First-principles data

[r2SCAN+SOC] Heusler SnNi2Hf: density of electronic states g(E) within roughly 0.4 eV on either side of the Fermi level = 0.490 states/eV per atom